crystal, space group, case, theory, volume [Å³ per atom]
Cs2NaZnF6 (cesium sodium zinc fluoride), Fm-3m, P = 4 GPa, optPBE-vdW, 15.8
Pb5SnS4Se2, P-3m1, +2.4% equibiaxial strain in (11-20), SevenNet-l3i5 (machine-learned potential), 28.5
Y-Li-Ag compound YLi4Ag, F-43m, -, WC, 18.1
SrH2PbO2BrCl, Cm, -, MACE-MPA-0 (machine-learned potential), 19.5